{"formula": "Cu8Mo3SO19F", "sg": "Pm", "xc": "HSE06", "calculated energy gap [eV]": 0.62}
{"formula": "W2PbSrO8", "sg": "I-4", "xc": "HSE06", "calculated energy gap [eV]": 4.82}
{"formula": "Nb2Ca4O9", "sg": "P2_1/c", "xc": "HSE06", "calculated energy gap [eV]": 4.61}
{"formula": "HgMgS2", "sg": "P-4m2", "xc": "r2SCAN+rVV10", "calculated energy gap [eV]": 0.94}
{"formula": "Zr4Mg2Tb2NaB10", "sg": "P-3m1", "xc": "r2SCAN+rVV10", "remark": "4f levels left out", "calculated energy gap [eV]": 0.00}
{"formula": "Ni2Ga2Al", "sg": "P-3m1", "xc": "PBEsol", "calculated energy gap [eV]": 0.00}
{"formula": "double perovskite NbGaCa2O6", "xc": "HSE06", "calculated energy gap [eV]": 5.36}
{"formula": "GaZn15Mg7KN16", "sg": "P3m1", "xc": "r2SCANh", "calculated energy gap [eV]": 1.16}
{"formula": "CdLi2SiSe4", "sg": "I-4", "xc": "HSE06", "calculated energy gap [eV]": 3.44}
{"formula": "Cs2La4Y2Ge5Se7", "sg": "P1", "xc": "PBEsol", "calculated energy gap [eV]": 0.00}
{"formula": "TaInRa2O6", "sg": "Fm-3m", "xc": "HSE06", "calculated energy gap [eV]": 5.65}
{"formula": "Ta2BaSe4", "sg": "Pbcm", "xc": "HSE06", "calculated energy gap [eV]": 0.94}
{"formula": "AlLaCa", "sg": "P6_3/mmc", "xc": "r2SCAN", "calculated energy gap [eV]": 0.00}
{"formula": "scandium aluminate perovskite", "sg": "Pnma", "xc": "evGW0", "calculated energy gap [eV]": 8.17}
{"formula": "Ag3Ge2Si3P6", "sg": "I-43m", "xc": "r2SCAN", "calculated energy gap [eV]": 0.66}
{"formula": "CsTaO3", "sg": "Pbcm", "xc": "HSE06", "calculated energy gap [eV]": 5.77}
{"formula": "Fe2ThP2", "sg": "Pnma", "xc": "HSE06", "calculated energy gap [eV]": 0.88}
{"formula": "BaSrCa5Bi2SiO6", "sg": "Cm", "xc": "HSE06", "calculated energy gap [eV]": 1.36}
{"formula": "AlCoO2", "sg": "R-3m", "xc": "r2SCAN", "calculated energy gap [eV]": 0.00}
{"formula": "InAuO2", "sg": "R-3m", "xc": "r2SCANh", "calculated energy gap [eV]": 1.00}
{"formula": "In2AuS3Cl", "sg": "R-3m", "xc": "HSE06", "calculated energy gap [eV]": 1.11}
{"formula": "Al2BeSiO6", "sg": "Cmcm", "xc": "r2SCAN", "calculated energy gap [eV]": 6.79}
{"formula": "YAuTe2", "sg": "P3m1", "xc": "HSE06", "calculated energy gap [eV]": 1.09}
{"formula": "TlIn2F7", "sg": "Imm2", "xc": "HSE06", "calculated energy gap [eV]": 5.06}